Calculated properties

[ωB97X-D3(BJ)] the gas-phase insertion SnCl4 + SiCl2 → Sn(SiCl3)Cl3: Sn–Cl distance in the product (broken bond) = 3.70 angstrom, Mayer bond index for the cleaved Sn-Cl bond in the product = 0.03, r_Sn–Si (new bond, product geometry) = 2.52 angstrom, Mayer bond index for the Sn-Si bond formed in the product = 0.84, r_Si–Cl (new bond, product geometry) = 2.02 angstrom, Mayer bond index for the Si-Cl bond formed in the product = 1.26
[ωB97X-D3(BJ)] SnCl2 + BH3 → SnHCl + BH2Cl (gas-phase ligand exchange): distance between the Sn and Cl atoms of the reacting bond in the first reactant = 2.35 angstrom, Sn–Cl Mayer bond order in the first reactant (reacting bond) = 1.01, Hirshfeld atomic charge on tin in reactant 1 = 0.49 e, separation between the B and H atoms of the second reactant's reacting bond = 1.20 angstrom, BO_Mayer(B–H) of the reacting bond in reactant 2 = 0.98, Hirshfeld atomic charge q(B) in the second reactant = 0.18 e
[ωB97X-D3(BJ)] gaseous SnCl(OH)2, name: chlorodihydroxotin: distance between Sn and Cl = 2.346 angstrom, central atom–ligand distance d(Sn–O) = 1.956 angstrom, smallest chlorine–tin–oxygen angle = 108 deg, largest Cl–Sn–O bond angle = 109 deg, O-Sn-O bond angle = 102 deg